First-principles data

Formula & Space group & System & Method & Remark & Result \\
\hline
NbTi5Si6 & Immm & - & r2SCAN+SOC & - & density of states within about 0.4 eV of the Fermi level 0.547 states/eV per atom \\
As1 Cu3 Se4 & I$\bar{4}$2m & Cd at the As position, 1 out of 4 & AM05 & - & density of states within about 0.4 eV of the Fermi level 0.490 states/eV per atom \\
N2 Y1 Zr1 & P4/mmm & Ti at the Y position, 1 out of 8 & DFT (LDA) & - & density of states within about 0.4 eV of the Fermi level 0.268 states/eV per atom \\
In2 Pd9 Y1 & P4/mmm & neutral Pd-on-In antisite, 24-atom supercell & hybrid DFT (HSE06) & - & density of states within about 0.4 eV of the Fermi level 0.549 states/eV per atom \\
Au1 Rh1 Sn2 & P$\bar{3}$m1 & Ni at the Rh position, 1 out of 9 & DFT (r2SCAN) & - & density of states within about 0.4 eV of the Fermi level 0.438 states/eV per atom \\
Hf3Co4Si4 & Immm & - & hybrid DFT (HSE06) & - & density of states within about 0.4 eV of the Fermi level 0.410 states/eV per atom \\
Co1 Y2 Zn1 & Fm$\bar{3}$m & Cu at the Co position, 1 out of 8 & DFT (LDA) & - & density of states within about 0.4 eV of the Fermi level 0.755 states/eV per atom \\
Ag1 Ge4 Ir3 Sr2 & C222 & neutral Ge vacancy defect (site 1 of 3), 30-atom supercell & DFT (r2SCAN) & - & density of states within about 0.4 eV of the Fermi level 0.552 states/eV per atom \\
Ag2 Au9 Sr3 & C2/m & neutral Sr vacancy defect (16-fold site), 28-atom supercell & hybrid DFT (HSE06) & - & density of states within about 0.4 eV of the Fermi level 0.255 states/eV per atom \\
ordered Ag$_2$Al$_{0.5}$Ga$_{0.5}$ & Pmc2$_1$ & - & revTPSS & - & density of states within about 0.4 eV of the Fermi level 0.279 states/eV per atom \\
Al1 Cu1 Ga1 La1 Pt4 & P2/m & - & DFT (r2SCAN) & - & density of states within about 0.4 eV of the Fermi level 0.394 states/eV per atom; energy of mixing from LaPt4CuAl2 and LaPt4CuGa2 in the R-3m structure -0.973 meV/atom \\
Al1 Mg2 Pd5 & Pbam & Pb at the Mg position, 1 out of 8 & HSEsol & - & density of states within about 0.4 eV of the Fermi level 0.182 states/eV per atom \\
Al2 La6 N1 O1 & Fm$\bar{3}$m & - & hybrid DFT (HSE06) & - & density of states within about 0.4 eV of the Fermi level 0.417 states/eV per atom \\
Al2 Ni1 Ti1 & P3m1 & Pt at the Ni position, 1 out of 9 & hybrid DFT (HSE06) & - & density of states within about 0.4 eV of the Fermi level 0.362 states/eV per atom \\
Pt1 Se3 Ta2 Te3 & Cm & - & r2SCAN+rVV10 & - & density of states within about 0.4 eV of the Fermi level 0.217 states/eV per atom; energy of mixing from PtTa2Se6 and PtTa2Te6 in the C2/m structure 7.632 meV/atom \\
Al7 Co2 Ge1 Mn6 & I4mm & mid pair & r2SCAN+rVV10 & - & density of states within about 0.4 eV of the Fermi level 0.445 states/eV per atom; spin polarisation near the Fermi level -25.37 %; net spin moment of the cell 31.75 μB; largest spin moment on one atom 2.979 μB \\
Sc6Rh5Ge & Immm & neutral Rh vacancy (site 1 of 3), 24-atom cell & DFT-PBEsol & - & density of states within about 0.4 eV of the Fermi level 0.521 states/eV per atom \\
Sc6As3PS2 & P-1 & N substituting for S, 1 in 6 & mBEEF & - & density of states within about 0.4 eV of the Fermi level 0.272 states/eV per atom \\
Cu1 Ge3 V12 & Pmmm & neutral Cu-on-vanadium antisite (site 3 of 5), 32-atom supercell & DFT (r2SCAN) & - & density of states within about 0.4 eV of the Fermi level 1.126 states/eV per atom \\
Cr5 Fe3 Mn3 Si5 & R3m & - & DFT (LDA) & doubtful & density of states within about 0.4 eV of the Fermi level 1.067 states/eV per atom; spin polarisation near the Fermi level 29.63 %; largest spin moment on one atom 1.653 μB \\
Mn3 O8 Te1 & C2/m & - & rVV10 & not the ground state; doubtful: this method may have relaxed the cell to another structure than the given one & density of states within about 0.4 eV of the Fermi level 0.328 states/eV per atom; spin polarisation near the Fermi level -7.06 %; largest spin moment on one atom 2.689 μB \\
C2 N3 Nb3 V2 & P3m1 & - & r2SCAN+SOC & - & density of states within about 0.4 eV of the Fermi level 0.505 states/eV per atom \\
HfZr7S4 & Cmc21 & far pair & DFT-PBEsol & - & density of states within about 0.4 eV of the Fermi level 0.578 states/eV per atom; interaction energy of the pair (negative for attraction) -0.001 eV \\
Bi1 Cu3 Sn2 & P6$_3$/mmc & In at the Sn position, 1 out of 12 & DFT (LDA) & - & density of states within about 0.4 eV of the Fermi level 0.383 states/eV per atom \\